DFT results

## Pt2Au2IrO5 in P2/m
r²SCAN results
ΔEf: -0.48 eV per atom